## clean Si(001)-2×1, calculated in a cell of four dimers, neutral Bi atom on Si's site, surface cell area 1.18 nm²
r2SCAN+rVV10 results
remark: this method missed its lab check; includes a rearrangement of the surface
energy change on moving the atom from the ninth to the third layer, beneath a dimer row: -0.35 eV
energy of the atom in the fourth layer under a dimer row relative to the ninth layer: -0.44 eV

## adsorbate-free Ge(001)-(2×1) strained biaxially by −3.0% in the surface plane, neutral Sn atom on Ge's site, surface cell area 1.20 nm²
RPBE//r2SCAN+rVV10 results
remark: r2SCAN+rVV10 missed its lab check; includes a rearrangement of the surface
energy change on moving the atom from the ninth to the third layer, beneath a dimer row: -0.23 eV
energy of the atom in the fourth layer under a dimer row relative to the ninth layer: -0.06 eV

## clean Si(001) 2×1 surface terminated by two atomic layers of Ge, neutral Bi atom on Si's site, surface cell area 2.36 nm²
rev-vdW-DF2//r2SCAN+rVV10 results
remark: r2SCAN+rVV10 missed its lab check; includes a rearrangement of the surface; may include the trapping of the dopant's carrier; the reference's carrier lies at the surface, so it depends on that one's depth
energy change on moving the atom from the ninth to the third layer, beneath a dimer row: -0.61 eV

## clean Si(001)-2×1, with its top layer of As, neutral Bi atom on Si's site, 2.36 nm² cell
rev-vdW-DF2//r2SCAN+rVV10 results
remark: r2SCAN+rVV10 missed its lab check; includes a rearrangement of the surface
energy change on moving the atom from the ninth to the third layer, beneath a dimer row: 0.31 eV